Formula  Space group  Case  Functional  Remark  Result
TiMgN<sub>2</sub>  R-3m, No. 166  pair: Mg Ti  a learned potential  -  cost of the cheapest exchange of two atoms by a learned potential, in cells that it relaxed and DFT didn't 0.49 eV; height of the lowest other order in the smallest cells, or in any if it lies clearly below the crystal, by a learned potential, in cells that it relaxed and DFT didn't 19 meV per atom
SnZn<sub>2</sub>SiN<sub>4</sub>  Pc, No. 7  (110) facet  r2SCAN meta-GGA  may be polar  surface energy 1.78 J/m²
CuYTe<sub>2</sub>  I-42d, No. 122  -  r2SCAN+rVV10  -  magnetic moment 0.00 μB per atom
Co<sub>6</sub>Ta<sub>7</sub> μ phase  -  (0001) facet  BEEF-vdW, on RPBE's structures  -  adsorption energy of H by BEEF-vdW -0.88 eV
Cu<sub>4</sub>KAsS<sub>4</sub>  P2<sub>1</sub>, No. 4  -  r2SCAN meta-GGA  -  magnetic moment 0.00 μB per atom
W<sub>4</sub>TiHf  F-43m, No. 216  (311) facet  r2SCAN meta-GGA  on the second side of (311), with the saddle 0.89 eV below the gas  barrier to splitting gaseous H2O in r2SCAN 0.00 eV
Sn<sub>2</sub>Y  Cmcm, No. 63  (101) facet  GGA-PBEsol  -  surface energy 1.03 J/m²
Sn<sub>8</sub>Al<sub>15</sub>CoO<sub>32</sub>  P1, No. 1  -  r2SCAN meta-GGA  -  density 4.04 g/cm³; energy above competing phases 112 meV/atom; cohesive energy 5.71 eV/atom
InHf4N3  P63/mmc  (10-12) surface  DFT-LDA  -  surface energy 2.25 J/m²
RhCaSb  Pnma, No. 62  -  r2SCAN+rVV10  -  density 6.83 g/cm³; energy above competing phases 5 meV/atom; cohesive energy 4.50 eV/atom; states at Fermi level 0.49 per eV per atom
K<sub>2</sub>Se<sub>2</sub>O<sub>7</sub>  C2/c, No. 15  -  the study of doping limits (r2SCAN, against HSE06's band edges)  -  p-type doping limit above the valence-band top 1.61 eV
In<sub>2</sub>AgSbTe<sub>2</sub>  I-4m2, No. 119  neutral V<sub>In</sub>  r2SCAN+rVV10  -  change of the net moment by a vacancy 0.00 μB
Mg2Rh3Bi  P-3m1  (01-12) surface  r2SCAN meta-GGA  -  work function 4.32 eV
Ga<sub>12</sub>CoY<sub>4</sub>  Im-3m, No. 229  H<sub>i</sub>  r2SCAN meta-GGA  -  binding energy of one added H atom -0.30 eV; volume that one added H atom takes up 2.8 Å³; change of the cell's net moment with one H atom added 0.00 μB
LuYO<sub>4</sub>  P3m1, No. 156  -  HSE06 hybrid DFT  -  computed least direct gap 4.97 eV
LaSc15W16N48  R3  -  r2SCANh  -  magnetic moment 0.00 μB per atom
La3NdHf4O14  R-3m  start: HSE06  G₀W₀@HSE06  4f levels left out  least direct gap by G0W0 from HSE06 6.74 eV; excess of the least direct gap over the band gap by G0W0 from HSE06 0.00 eV
GaAuSr  P2<sub>1</sub>3, No. 198  (201) facet  r2SCAN+rVV10  -  surface energy 0.93 J/m²
Cu<sub>2</sub>ThP<sub>2</sub>  P-3m1, No. 164  (0001) facet  r2SCAN meta-GGA  -  surface energy 0.65 J/m²
τ4-Al<sub>3</sub>FeSi<sub>2</sub>  Pbcn, No. 60  -  r2SCAN meta-GGA  -  volume 14.2 Å³ per atom
CoNbO4  I41md  (100) surface  r2SCAN+rVV10  -  semilocal ionisation energy 7.11 eV; semilocal electron affinity 5.75 eV
In<sub>4</sub>PdLa  Cmcm, No. 63  (010) facet  RPBE  -  work function 3.85 eV
CuBiOSe  P4/nmm, No. 129  Ni<sub>Cu</sub>  r2SCAN, against HSE06's band edges  -  defect's donor level, below the conduction-band bottom 0.25 eV; defect's deepest level, from the nearer band edge 0.25 eV; dopant acceptor level above the valence-band top 0.88 eV
In<sub>3</sub>Ag<sub>4</sub>  I4/mmm, No. 139  -  r2SCAN meta-GGA  -  volume 20.0 Å³ per atom
BiAgCa  P6<sub>3</sub>mc, No. 186  -  r2SCAN meta-GGA  without spin-orbit coupling  computed band gap 0.07 eV
Zn3SmP3  P6_3/mmc  -  DD-r2SCANH  4f levels left out  computed band gap 0.60 eV
Pb2ZrTiO6  I4mm  K on Pb's site  the study of a defect (r2SCAN, against HSE06's band edges)  -  defect's formation energy in mid-gap, under the growth that favours it -0.40 eV
TlCsSe  P4/nmm, No. 129  (111) facet  the study of adsorption in HSE06 (starting from r2SCAN+rVV10's structures)  at this coverage  adsorption energy of H by HSE06 0.88 eV
Al<sub>6</sub>C<sub>3</sub>N<sub>2</sub>  R-3m, No. 166  -  HSE06 hybrid DFT  -  computed band gap 0.44 eV
RhI<sub>3</sub>  C2/m, No. 12  -  DD-RSH-CAM with spin-orbit coupling  -  computed excess of the least direct gap over the band gap by DD-RSH-CAM 0.07 eV
Ga<sub>2</sub>Mg<sub>4</sub>Lu  Cmmm, No. 65  -  r2SCAN meta-GGA  -  magnetic moment 0.00 μB per atom
perovskite GaGdO<sub>3</sub>  -  N<sub>i</sub>  r2SCAN meta-GGA  -  binding energy of one added N atom -5.02 eV; volume that one added N atom takes up 13.0 Å³; change of the cell's net moment with one N atom added 1 μB